Simulation summary

An O atom (in CO; bonded to C) of reacted CO (turned into C2H3O (with CH3 from the slab, on O)) on (101) facet of SiO2 in the α-cristobalite phase capped with 4.9 OCH3 per nm² (surface concentration Γ = 0.61 nm⁻²) was studied in HSE06 ΔSCF on r2SCAN+rVV10 geometries (remark: not checked against measurements; other products may be lower), where its core-level O 1s binding-energy shift (relative to O bonded to C in gaseous CO) equals -6.02 eV. Within HSE06 hybrid DFT, the S_Si–Zn_Si pair in Si (lowest-energy structure taken separately for each charge) is found to have a lowest principal value of the elastic dipole (positive if it expands the crystal) (charge +1, Fermi level at the valence band top) of -3.4 eV, a middle principal value of the elastic dipole (positive if it expands the crystal) (charge +1, Fermi level at the valence band top) of 3.5 eV and a highest principal value of the elastic dipole (positive if it expands the crystal) (charge +1, Fermi level at the valence band top) of 3.8 eV. Within r2SCAN+rVV10, ZnO (wurtzite), Na content 25% and B content 25% of cation sites (fully relaxed, single Zn24Na12B12O48 SQS) is found to have an effective coordination number of O of 1.8 and a mean bond length of O of 1.554 Å. The band of the C-C stretch of CH2 bonded to C and Si (mixed with the C-C stretch of CH3 bonded to C; rock of CH3 bonded to C; the lower in wavenumber of 2 such; one mode per cell) at the reacting site after the step N-H* + Si(nPr)(OMe)3 → N-Si(nPr)(OMe)2* + MeOH on (0001) surface of β-Si3N4 bearing 6.0 NH2 and 6.0 NH per square nanometer (1.5 nm² supercell) was studied in GGA-PBEsol (remark: the product may have lower forms), where its mean length of the stretching bonds equals 1.528 Å. The recoil ejection of HfCl2 from the surface of reconstructed clean monoclinic HfO2(001) after O → 2 Cl replacement at a density of 5.7 per nm² (Hf at z_top − 1.98 Å (z_top = highest atom), HfCl2 kicked as one unit along the outward normal, bonded to the surface via 1 Hf-O and 2 Hf-Cl, A = 1.06 nm², T = 0 K) was studied in r2SCAN meta-GGA (remark: not checked against measurements), where its frozen-atom removal energy (to take neutral HfCl2 far away with every atom frozen) equals 11.51 eV. grain boundary diffusion of Mg in bcc Mo along the Σ5(210)[001] symmetric tilt boundary was studied in r2SCAN meta-GGA (remark: this method missed its lab check), where its migration barrier of the Mg interstitial or interstitialcy (along [001]) equals 0.78 eV. Within HSE06 hybrid DFT, the Hf_Al–V_O pair in corundum (Al2O3) (charge -1, spin 1, about C1 symmetry, nucleus: O with 4 Al at 1.85 to 2.08 Å, 3.24 Å from the atom with the most spin) (remark: the ground state is unsure) is found to have a net p spin on the atom (in its PAW sphere) of 0.026 electrons. The Hf_Ge–Hf_Ge pair in α-quartz GeO2 (charge +1, spin 1/2, about C1 symmetry, nucleus: Ge with 4 O at 1.73 to 1.74 Å, 3.36 Å from the atom with the most spin) was studied in r2SCAN on HSE06 geometries (remark: a lower, rearranged state exists; the isotropic part lacks core polarization), where its isotropic ⁷³Ge hyperfine coupling a equals 0.93 MHz and its axial ⁷³Ge hyperfine coupling b (A∥ = a + 2b) equals -0.07 MHz. Within r2SCAN+rVV10 on rescaled rev-vdW-DF2 geometries, fluorine interstitial in the subsurface region of ZrSi2(021) (Si-terminated) (axes c < a < b, the most weakly bound atom of an adsorbed layer of 4.9 F atoms/nm² (3 per cell), with the others left on the surface, most stable site up to 2.58 Å deep) (remark: the same calculation in rev-vdW-DF2 missed its lab check on pure metals; metastable, as a structure with another adatom moved lies lower) is found to have an energy relative to F on the surface of 2.71 eV. Within PBEsol on HSE06 geometries, the Hf_Al–Mg_Al pair in AlN (aluminum nitride) (charge +1, spin 1/2, about Cs symmetry, nucleus: N with 4 Al at 1.89 to 1.90 Å, 2.89 Å from the atom with the most spin, mean of 2 alike) is found to have an isotropic ¹⁴N hyperfine coupling a of 1.44 MHz, an axial ¹⁴N hyperfine coupling b (A∥ = a + 2b) of 3.11 MHz, a quadrupole coupling eQVzz/h of ¹⁴N of 0.38 MHz and a net spin on the atom (in its Voronoi cell) of 0.060 electrons. Within rev-vdW-DF2, the reaction Ir(C2H4)2(Cp)* → Ir(C2H4)(Cp)* + C2H4* on Ir(111) precovered with 1.2 (Cp) per nm² (1.61 nm² cell) (remark: this method missed its lab check on clean surfaces' barriers; no saddle was found on the path; it binds differently on the clean surface; the clean surface's value is doubtful) is found to have an energy of the proposed path's top less that on the clean surface, both relative to the gas of 0.56 eV. NaTaO3 crystallized in a perovskite lattice ((110) epilayer, biaxial strain 0%, SG P-1, pseudocubic a ≤ b, single domain, T = 0 K, const. strain) was studied in r2SCAN+rVV10 with PBEsol's Born charges and ε∞ (remark: this method missed its lab check; its force constants are noisier than usual; the soft mode is very sensitive to the pseudopotentials), where its mean static permittivity equals 180, its static permittivity normal to the film equals 139, its static permittivity along a equals 251, its static permittivity along b equals 158 and its static permittivity along c equals 130.